First-principles data

Fe₃Co₄Pt (#139), neutral platinum on the cobalt site, 32 atoms/cell / hybrid DFT (HSE06) / average DOS within approximately ±0.4 eV of the Fermi level: 0.299 states/eV per atom / spin polarization near the Fermi level: -31.21 % / total magnetization of the cell: 66.22 Bohr magnetons / maximum local spin moment: 3.434 Bohr magnetons
TiNbZn₂ (#123), neutral vacant niobium site, 32 atoms/cell / DFT (PBEsol) / average DOS within approximately ±0.4 eV of the Fermi level: 0.786 states/eV per atom
Y2Si3Ge3 (C2/m) / DFT (PBEsol) / average DOS within approximately ±0.4 eV of the Fermi level: 0.349 states/eV per atom / Hill-averaged shear modulus GH: 60.81 GPa / Young's modulus E in the Hill approximation: 148.5 GPa / polycrystalline Poisson's ratio ν (Hill average): 0.221 / speed of sound (longitudinal, polycrystalline): 5.720 km/s / S-wave velocity of the polycrystalline material: 3.423 km/s
Cu3In (P63/mmc) / TM / average DOS within approximately ±0.4 eV of the Fermi level: 0.313 states/eV per atom
TiAl₂ (#12), titanium-site cadmium, substituted fraction x = 1/18 / HSE03 / average DOS within approximately ±0.4 eV of the Fermi level: 0.370 states/eV per atom
Hf2IrNi3Si4 (P-4m2), Zr substituting for Hf, 1 in 8 / hybrid DFT (HSE06) / average DOS within approximately ±0.4 eV of the Fermi level: 0.221 states/eV per atom
Sr₃IrN₃ (#176), neutral vacant strontium site, 28 atoms/cell / DFT (r2SCAN) / average DOS within approximately ±0.4 eV of the Fermi level: 0.608 states/eV per atom
orthorhombic Cu₂GeSe₃, selenium-site tellurium (next to 2 Cu and 2 Ge), substituted fraction x = 1/15 / DFT (PBEsol) (remark: doubtful: it relaxed to a cell whose proportions differ from the given one's by over 8%) / average DOS within approximately ±0.4 eV of the Fermi level: 0.190 states/eV per atom
Nb₃WSe₈, 2D slab / GFN1-xTB (tight binding) / average DOS within approximately ±0.4 eV of the Fermi level: 0.887 states/eV per atom
D022 NbAl₃, niobium-site magnesium, substituted fraction x = 1/9 / DFT (r2SCAN) / average DOS within approximately ±0.4 eV of the Fermi level: 0.189 states/eV per atom
Sc6AsS5 (C2/m), Ti substituting for Sc (site 2 of 2), 16.7% Ti / DFT (PBEsol) / average DOS within approximately ±0.4 eV of the Fermi level: 0.487 states/eV per atom
Zr6NO2 (Pnnm) / r2SCAN+D3(BJ)-ATM / average DOS within approximately ±0.4 eV of the Fermi level: 0.529 states/eV per atom
Ti₂Ni₉Zn (#123), neutral vacant zinc site, 48 atoms/cell / DFT (r2SCAN) / average DOS within approximately ±0.4 eV of the Fermi level: 0.651 states/eV per atom / spin polarization near the Fermi level: -43.70 % / total magnetization of the cell: 6.564 Bohr magnetons / maximum local spin moment: 0.591 Bohr magnetons
Mg₃Ga (#59) / HSE03 (remark: doubtful) / average DOS within approximately ±0.4 eV of the Fermi level: 0.356 states/eV per atom
La₃Al₂ (#127) / rMS-RPBEl / average DOS within approximately ±0.4 eV of the Fermi level: 1.232 states/eV per atom
C15 NbCo2 (Fd-3m), La substituting for Nb, 1 in 8 / v2-sregTM / average DOS within approximately ±0.4 eV of the Fermi level: 1.385 states/eV per atom
PtTeSe₄, platinum-site lithium in a sheet, doped with 25% lithium / DFT (PBEsol) / average DOS within approximately ±0.4 eV of the Fermi level: 0.422 states/eV per atom
TiRhPtZn (#119), rhodium-site manganese, doped with 12.5% manganese / HISS / average DOS within approximately ±0.4 eV of the Fermi level: 0.272 states/eV per atom / spin polarization near the Fermi level: 0.99 % / total magnetization of the cell: 2.748 Bohr magnetons / maximum local spin moment: 4.243 Bohr magnetons
TaMoCo4Pt2 (Amm2), neutral Mo-on-Ta antisite, 32-atom cell / r2SCAN+rVV10 / average DOS within approximately ±0.4 eV of the Fermi level: 0.587 states/eV per atom / spin polarization near the Fermi level: 14.00 % / total magnetization of the cell: 15.87 Bohr magnetons / maximum local spin moment: 1.311 Bohr magnetons
HfZr₄Nb₂N₇ (#8), neutral vacant zirconium site (site 4 of 4), 42 atoms/cell / hybrid DFT (HSE06) / average DOS within approximately ±0.4 eV of the Fermi level: 0.272 states/eV per atom
La2Cu3AuAs4 (C222), Zn substituting for Cu (4-fold site), 1 in 9 / r2SCAN+rVV10 / average DOS within approximately ±0.4 eV of the Fermi level: 0.241 states/eV per atom
NiSi (Pmmn), Mn substituting for Si, 1 in 16 / HISS (remark: doubtful: it relaxed to a cell whose proportions differ from the given one's by over 8%) / average DOS within approximately ±0.4 eV of the Fermi level: 0.151 states/eV per atom / spin polarization near the Fermi level: -3.62 % / total magnetization of the cell: 4.506 Bohr magnetons / maximum local spin moment: 4.225 Bohr magnetons
TiMo₃S₂Se₆ (#8), sulfur-site nitrogen (next to 3 Mo), substituted fraction x = 1/4 / rVV10 / average DOS within approximately ±0.4 eV of the Fermi level: 0.403 states/eV per atom
W₂V₂S₅Te₃ (#6), neutral vacant tungsten site (4-fold site), 24 atoms/cell / DFT (r2SCAN) / average DOS within approximately ±0.4 eV of the Fermi level: 0.502 states/eV per atom